First-principles data

Formula	Symmetry	System	Functional	Result
ScNi3F15	P6_3/mcm, no. 193	-	DFT (r2SCAN)	density 2.38 g/cm3; energy relative to competing phases 83 meV/atom; cohesive energy 3.67 eV atom⁻¹
GaTi2B2	P-6m2, no. 187	-	DFT (r2SCAN)	mean atomic volume 11.8 Å³ per atom
NaCu2Mg2CrV4O16	C2/m	-	DFT (r2SCAN)	mean atomic volume 11.1 Å³ per atom
GaTiO3	P21/c	-	r²SCAN+U	magnetization M 0.00 μB/atom
V2Ni2In	P4/mbm	-	DFT (r2SCAN)	B_0 146 GPa
CoKO2	I-42d, no. 122	(101) surface	DFT (r2SCAN)	ionization potential 3.12 eV
BeRu2O	P3m1, no. 156	-	DFT (r2SCAN)	mean atomic volume 10.4 Å³ per atom
Nb3U	P2/m, no. 10	-	DFT (r2SCAN)	density 11.53 g/cm3; energy relative to competing phases -5 meV/atom; cohesive energy 6.20 eV atom⁻¹; density of states at the Fermi energy 1.25 per eV per atom
VTeF	P42/mmc	-	r²SCAN+rVV10	density 5.53 g/cm3; energy relative to competing phases 106 meV/atom; cohesive energy 4.47 eV atom⁻¹; density of states at the Fermi energy 0.64 per eV per atom
Sc2RhIr11Sn2B2	P4/mmm	-	DFT (r2SCAN)	formation energy -0.52 eV atom⁻¹
WSc3O6	P-1, no. 2	-	hybrid DFT (HSE06)	calculated smallest direct band-gap energy E_g,dir 2.34 eV; density 6.00 g/cm3; energy relative to competing phases 171 meV/atom
Mn2TiSi	I4/mmm	(110) surface	DFT (r2SCAN)	surface energy σ 1.81 J m-2